DFT results

With one-shot HSE06 on r2SCAN+rVV10 orbitals and geometries, we obtain for a free-standing (111) slab of polar orthorhombic (Pca21) HfO₂ with 3 cation layers (polar axis ∥ c, 4 (O → 2 F)/45 Å² on each face, +/− faces defined by as-cut P) (remark: not checked against measurements; the film left that phase as it relaxed, and what it became depends on the search; the k-mesh can miss a band edge) an ionization energy (IE) of the surface toward which the polarization points of 9.87 eV, an ionization energy of the negative polar surface of 9.44 eV, an EA of the positively polarized surface of 3.60 eV, an electron affinity χ of the negatively poled surface of 3.18 eV and a theoretical VBM–CBM gap (counting any surface states) of 6.26 eV.